Simulation summary

## SiCl4 adsorbed on the Cl-precovered (8.0 nm⁻²), Si-terminated (112) surface of tetragonal WSi2, 1.24 nm² cell
rev-vdW-DF2 results
remark: the surface itself rearranges; the layer has a lower arrangement that the search missed; may include a further rebuilding of the surface
Cl-Si bond length within the adsorbate: 2.04 Å

## N interface diffusion at the Ir(111) ∥ α-Al2O3(0001) CSL interface (Al-terminated), matched at 3:1 surface cells, rotated by 30°, Al2O3 strained by -1.1% and -1.1%
PBEsol results
remark: the same calculation in r2SCAN missed its lab check; an idealized interface; the cell's two interfaces act on each other across the thin layer
migration barrier of the interstitial N (along [-101]): 1.19 eV
migration barrier of the interstitial N (along [1-21]): 1.19 eV

## amorphous indium gallium zinc oxide with an atomic ratio of In:Ga:Zn = 1:2:1, O atom (bonded to 1 In and 2 Ga; 3.76 Å from the defect) at interstitial H (charge +1; as a hydroxyl; nearest metals Ga at 2.4 Å, Zn at 2.6 Å, Ga at 2.7 Å, Ga at 3.3 Å and In at 3.4 Å)
HSE06 on r²SCAN geometries results
remark: such values missed their lab check; a learned potential made the glass
quadrupole coupling C_Q of ¹⁷O: 6.32 MHz

## Si on C's site near the interface of nitrided SiO2 on the polar faces of 4H-SiC, 0.4 Å into the 4H-SiC from interface 2, the C face, (000-1), of 4H-SiC against nitrided SiO2, at a site bonded to 1 O + 3 Si, Fermi level at the VBM of 4H-SiC, against Si and graphite
HISS results
remark: one site in one model; a charge may be bound only by the small cell; not checked against measurements
formation energy (charge -1): 4.23 eV
formation energy (charge -2): 8.71 eV

## α-cristobalite SiO2(101) slab bearing 4.9 single silanols (≡Si-OH) per square nanometer of surface, band of the antisymmetric In-C stretch of CH3 bonded to In (mixed with the bend of OH bonded to In and Si; one mode per cell) at the reacting site after the step O-SiMe3* + InMe3 → O-InMe2* + SiMe4 (earlier: SiMe3(NMe2) binds at O-H and loses NMe2 as HNMe2), 1.6 nm² cell
r²SCAN+rVV10 results
remark: such values missed their lab check in r2SCAN+rVV10; the product may have lower forms; less sure, as it couples to atoms that were held
harmonic wavenumber: 542 cm-1

## amorphous Ga-Zn oxide (Ga:Zn = 1:5), O atom (bonded to 2 Ga and 1 Zn; 3.95 Å from the defect) at interstitial H (charge -1; as H on metal; nearest metals Zn at 1.6 Å, Zn at 1.7 Å, Zn at 2.8 Å, Zn at 3.1 Å and Zn at 3.2 Å)
LAK on r²SCAN geometries results
remark: such values missed their lab check; a learned potential made the glass; usually not the lowest form at this charge; includes a lasting rearrangement of the glass
quadrupole coupling C_Q of ¹⁷O: 4.07 MHz

## clean monoclinic HfO2(001) slab, C atom (in CH3; bonded to 3 H, and to 2 Hf of the surface) of reacted AlMe2(OiPr) (split into C4H10AlO (on Hf and O) and CH3 (on Hf)), coverage 0.95 per nm²
r²SCAN+rVV10 results
remark: the surface is metastable, as it has a lower form; other products may be lower
shortest bond length C-H: 1.09 Å
longest bond length C-H: 1.10 Å
shortest bond length C-Hf (to the surface): 2.36 Å
longest bond length C-Hf (to the surface): 2.52 Å
height above the adsorbate-free surface's top heavy atom: 0.8 Å

## PF3-precovered Mo(110) (3.6 PF3 per nm²) with adsorbed CH3CH2I, 1.12 nm² cell
optB88-vdW//rev-vdW-DF2 results
remark: the same calculation in rev-vdW-DF2 missed its lab check on clean surfaces
adsorption energy (negative if bound): -1.83 eV
change in adsorption energy from the clean surface (positive if weaker): -0.42 eV

## clean Co(0001), surface Co atom (bonded to 9 Co, and to Al of the adsorbate; 0.1 Å below the adsorbate-free surface's top heavy atom; one of 2 alike) beside the adsorbed product of the step AlCl3 → AlCl2* + Cl*, coverage 1.19 per nm²
PBEsol ΔSCF on r²SCAN+rVV10 geometries results
remark: its lab check passed, but had no case like this; its calibration, in a metal, may not carry over; the product may have lower forms; about the mean of a spin-split line
core-level Co 2p3/2 binding energy (from the Fermi level, calibrated to one measured line): 778.25 eV

## one Cd atom on free-standing monolayer 1H-MoTe2 with one Te vacancy in the upper face, at the transition state for passing through
r²SCAN+rVV10 results
height above the sheet's mid-plane: -2.68 Å
Bader charge of Cd: 0.46 e
Hirshfeld moment of Cd: 0.01 μB
net spin moment: 0.0 μB
shortest Cd-Te distance: 2.63 Å
deformation energy of the sheet: 2.92 eV

## β-Ga2O3 [C2/m], Zn replacing Ga paired with Li replacing Ga, in its lowest form at each charge
HSE06 results
remark: not checked against measurements
relaxation volume (charge 0): 8.2 Å³

## (100) surface of α-PbO2-type (Pbcn) GeO2, with water at a chemical potential of -1.0 eV from a free molecule's energy at 0 K, lowest termination found
r²SCAN+rVV10 results
remark: not checked against measurements
water coverage: 11.8 H2O per nm²

## bixbyite In2O3, Zn replacing In paired with Hf replacing In, charge +1, spin 1/2, on the In site with 6 O at a mean 2.19 Å and the In site with 6 O at a mean 2.19 Å, about C1 symmetry, nucleus: Hf with 6 O at 2.04 to 2.20 Å, part of the defect, 5.07 Å from the atom with the most spin
HSE06 results
remark: a lower, rearranged state exists
net spin on the atom (in its Voronoi cell): 0.000 electrons

## amorphous In-Ga-Zn oxide (In:Ga:Zn = 4:1:1), In atom (neighbours O at 2.03, 2.09, 2.10, 2.17 and 2.22 Å; nearest metal In at 3.14 Å; 2.25 Å from the defect) at an O vacancy with one H 2.9 Å away (charge 0; as H on metal; the missing O was bonded to 3 In and 1 Zn; the metals nearest to the vacant site are In at 2.1 Å, In at 2.2 Å, Zn at 2.3 Å, In at 2.3 Å and In at 3.6 Å)
r2SCAN results
remark: not checked against measurements; a learned potential made the glass; it may ionize in a larger cell; this method's Ga and In couplings were 30 to 70% too small in two measured radicals; the isotropic part lacks core polarization; this form is never the stable one in HSE06
isotropic ¹¹⁵In hyperfine coupling: 270 MHz
principal ¹¹⁵In hyperfine value (smallest in size): 257 MHz
principal ¹¹⁵In hyperfine value (middle in size): 259 MHz
principal ¹¹⁵In hyperfine value (largest in size): 293 MHz

## bilayer of a-HfO2 on top of a-InGa3Zn2O8, O atom (bonded to 1 H at 1.00 Å, 1 Ga at 1.88 Å and 1 In at 2.12 Å; bonded to the added H; 2.5 Å into the amorphous InGa3Zn2O8 from the interface) at a Ga vacancy with added 2 H (charge -1; 2.9 Å into the amorphous InGa3Zn2O8 from the interface) in a stack
r²SCAN ΔSCF on HSE06 geometries results
remark: atoms' shifts narrowly missed their lab check; one small model of the interface; includes a wider rearrangement of the stack
core-level O 1s binding-energy shift (relative to the mean line inside the amorphous InGa3Zn2O8 without the defect): 0.82 eV

## the second transition state in the aqueous cleavage of the Si-O bond of SiF3-OSi(OH)3 (a cluster model of SiO2) by water, 4 further explicit waters, in pure water, associative path; at this point: H transfer
B3LYP-D4/C-PCM results
Si-O distance (bond to the leaving group): 1.645 Å
magnitude of the imaginary frequency: 290 cm-1